At the DFT (r2SCAN) level, Ho6Mn23 (Fm-3m) shows a formation energy of -0.11 eV atom⁻¹.

At the DFT (r2SCAN) level, TaWPd₆ (Pmm2, No. 25) shows a formation energy of -0.25 eV atom⁻¹.